At the DFT (PBEsol) level, Ni at the Σ3 (111)[1-10] symmetric tilt grain boundary (coherent twin) in fcc Rh (substituting for Rh, 3.2 solute atoms per nm²) (remark: the functionals differ on the solute's moment) shows a m_Ni, magnetic moment of the Ni solute of 0.00 Bohr magnetons.